Calculations on the reaction Mo(PhEt)2 → C16H19Mo* + H* (by C-H scission, on the surface's metal atoms; Mo(PhEt)2 = bis(ethylbenzene)molybdenum) at a full inhibitor layer of aniline (bound by aniline → C6H6N* + ½ H2; 4.5 per nm²) on bare TiN(100) (1.78 nm² cell, gas at 10 Pa) with transition-state theory on rev-vdW-DF2//r2SCAN+rVV10 (remark: not checked against measurements; a structure isn't fully relaxed; from a constrained structure, not a true saddle; with estimated vibrations) yield an Arrhenius parameter Ea for the rate constant from the adsorbed state at 250 °C of 4.42 eV, a log k (base 10, k in s⁻¹) for the surface reaction from the adsorbed state at 250 °C of -29.8 and a log10 of the reactive sticking coefficient at 250 °C of -43.2.